Relaxed structures from a DFT study of gaseous W(CO)4(py); name: tetracarbonyl(pyridine)tungsten

They can include metastable forms and fragments. An ion may have rearranged or come apart. Learned potentials proposed many of the starting structures.

The neutral form of W(CO)4(py) (9 C, 5 H, 1 N, 4 O and 1 W atoms, singlet), relaxed in ωB97X-D3(BJ):
20
pbc="F F F"
W 1.327 -0.276 1.098
C 2.482 -1.619 0.318
O 3.15 -2.425 -0.18
C 0.425 -1.806 2.1
O 0.039 -2.712 2.693
C 2.569 -0.212 2.627
O 3.275 -0.149 3.541
C 2.559 1.106 0.244
O 3.351 1.816 -0.193
C -1.635 -0.45 -0.063
C -2.77 -0.149 -0.806
C -2.698 0.857 -1.768
C -1.487 1.523 -1.947
C -0.4 1.161 -1.16
N -0.464 0.193 -0.228
H -1.649 -1.238 0.69
H -3.693 -0.706 -0.629
H -3.572 1.116 -2.371
H -1.375 2.315 -2.69
H 0.566 1.654 -1.276

The cation of W(CO)4(py) (9 C, 5 H, 1 N, 4 O and 1 W atoms, charge +1, doublet), relaxed in ωB97X-D3(BJ):
20
pbc="F F F"
W -0.099 0.714 -1.561
C -1.27 1.585 -2.971
O -1.97 2.072 -3.725
C -0.572 -1.117 -2.391
O -0.824 -2.104 -2.895
C 1.425 0.898 -2.85
O 2.317 0.974 -3.555
C 0.379 2.57 -0.778
O 0.654 3.603 -0.396
C -0.442 0.518 1.541
C -0.441 -0.017 2.821
C 0.023 -1.32 3.004
C 0.454 -2.045 1.892
C 0.392 -1.451 0.641
N -0.04 -0.184 0.46
H -0.774 1.544 1.367
H -0.787 0.59 3.66
H 0.049 -1.765 4.003
H 0.825 -3.068 1.986
H 0.701 -1.997 -0.252

The anion of W(CO)4(py) (9 C, 5 H, 1 N, 4 O and 1 W atoms, charge -1, doublet), relaxed in ωB97X-D3(BJ):
20
pbc="F F F"
W 1.329 0.05 -0.989
C 1.155 2.013 -1.495
O 1.191 3.106 -1.871
C 3.233 0.434 -0.772
O 4.361 0.671 -0.584
C 1.703 -0.245 -2.884
O 1.867 -0.432 -4.026
C 1.86 -1.899 -0.747
O 2.285 -2.975 -0.71
C -1.211 1.094 0.52
C -2.314 1.082 1.334
C -2.709 -0.102 2.014
C -1.89 -1.241 1.787
C -0.797 -1.172 0.962
N -0.392 -0.016 0.286
H -0.915 2.007 0.003
H -2.883 2.01 1.446
H -3.584 -0.134 2.668
H -2.115 -2.199 2.266
H -0.174 -2.051 0.793

The neutral form of W(CO)3(py) (8 C, 5 H, 1 N, 3 O and 1 W atoms, singlet), relaxed in ωB97X-D3(BJ):
18
pbc="F F F"
W -0.813 -0.623 1.611
C -1.983 -2.066 1.143
O -2.697 -2.933 0.84
C -2.376 0.463 1.729
O -3.328 1.137 1.768
C -1.194 -1.125 3.462
O -1.397 -1.417 4.567
C 0.001 1.173 -0.851
C 0.755 1.663 -1.912
C 1.924 0.993 -2.274
C 2.298 -0.148 -1.562
C 1.485 -0.574 -0.519
N 0.36 0.073 -0.169
H -0.925 1.654 -0.528
H 0.424 2.557 -2.444
H 2.537 1.354 -3.104
H 3.201 -0.707 -1.812
H 1.729 -1.475 0.054

The cation of W(CO)3(py) (8 C, 5 H, 1 N, 3 O and 1 W atoms, charge +1, doublet), relaxed in ωB97X-D3(BJ):
18
pbc="F F F"
W -0.192 0.711 -1.721
C 0.407 2.492 -1.269
O 0.785 3.537 -0.979
C -1.022 1.591 -3.364
O -1.519 2.1 -4.251
C 1.534 0.665 -2.671
O 2.556 0.657 -3.182
C -0.678 -1.495 0.25
C -0.773 -2.239 1.414
C -0.296 -1.673 2.601
C 0.253 -0.39 2.576
C 0.312 0.293 1.369
N -0.148 -0.252 0.225
H -1.033 -1.903 -0.706
H -1.207 -3.24 1.391
H -0.353 -2.232 3.539
H 0.636 0.082 3.483
H 0.736 1.296 1.295

The anion of W(CO)3(py) (8 C, 5 H, 1 N, 3 O and 1 W atoms, charge -1, doublet), relaxed in ωB97X-D3(BJ):
18
pbc="F F F"
W -1.139 -0.626 1.22
C -2.293 -2.171 1.261
O -2.978 -3.125 1.247
C -2.72 0.341 1.677
O -3.685 0.961 1.937
C -0.995 -0.923 3.121
O -0.864 -1.091 4.276
C 0.097 1.322 -0.933
C 1.013 1.747 -1.858
C 2.165 0.963 -2.161
C 2.292 -0.265 -1.452
C 1.347 -0.643 -0.537
N 0.217 0.122 -0.235
H -0.79 1.912 -0.691
H 0.84 2.704 -2.36
H 2.906 1.285 -2.895
H 3.147 -0.927 -1.627
H 1.441 -1.588 0.011
